First-principles data

Ba2HgMoO6 [I4/m, No. 87]
functional: PBEsol
E_form: -2.20 eV atom⁻¹

Ni2Pd4Ge3 [Amm2, No. 38], -2% isotropic strain within the (001) plane
functional: r2SCAN
maximum distance from Ni to its first-shell neighbors: 3.107 Å

Ni3AgSn2Sb [Cm, No. 8], -1.5% isotropic strain within the (100) plane
functional: HSE06
average volume per atom: 17.0 Å3/atom

Li2MnSiSe4 [I-42m, No. 121], +1.5% isotropic strain within the (001) plane
functional: PBEsol+DMFT
highest long-lived on-site d-electron moment in the paramagnetic (PM) phase: 4.838 Bohr magnetons
highest instantaneous on-site magnetic moment of the d electrons: 4.855 Bohr magnetons

SrHOI [C2/m, No. 12]
functional: r2SCAN
remark: doubtful
direction-averaged hole mass m_h (harmonic mean): 1.290 m₀

Mn2GeCl6 [C2/m, No. 12], parallel spin configuration
functional: OFR2
maximum site-projected spin moment: 4.492 Bohr magnetons

Cd6S5Te [R3, No. 146]
functional: PBEsol
direction-averaged hole mass m_h (harmonic mean): 0.308 m₀

Pb3NiO4 [R-3c, No. 167]
functional: GAM
net magnetic moment μ: 0.25 μB per atom

In3Ga3PSb5 [Pmm2], -2.4% biaxial strain in the (001) plane
functional: LDA
density of electronic states g(E) within roughly 0.4 eV on either side of the Fermi level: 0.392 states/eV per atom

CaBaTi2O6 [P4mm, No. 99]
functional: PBEsol
calculated band gap E_g: 1.78 eV

PbGe7 [P-4m2, No. 115]
functional: HSE06
density of electronic states g(E) within roughly 0.2 eV on either side of the Fermi level: 0.013 states/eV per atom

3C-SiC
functional: RPA@r²SCAN
energy relative to the P63mc phase: -2.27 meV per atom